hydroxylated monoclinic HfO2(-111) slab carrying 2.3 terminal OH groups, 2.3 bridging OH groups and 2.3 H2O molecules per square nanometer of surface, C atom (bonded to H, O and 2 C) of intact adsorbed iPrOH, coverage 0.76 per nm²; HSE06 ΔSCF on r²SCAN+rVV10 geometries (remark: its lab check passed, but had no case like this); BE(C 1s) relative to E_vac of the surface prior to adsorption (single-line experimental calibration) 291.97 eV
α-cristobalite SiO2(101) with 4.9 single silanols per nm², C atom (in C10H26MoN3O; bonded to 3 H and C; one of 6 alike) of the adsorbed product of the step O-Mo(NtBu)2(NMe2)* + H2O → O-Mo(NtBu)(NHtBu)(NMe2)(OH)* (earlier: Mo(NtBu)2(NMe2)2 binds at O-H and loses NMe2 as HNMe2), coverage 0.61 per nm²; PBEsol ΔSCF on r²SCAN+rVV10 geometries (remark: its lab check passed, but had no case like this; the product may have lower forms); BE(C 1s) relative to E_vac of the surface prior to adsorption (single-line experimental calibration) 290.47 eV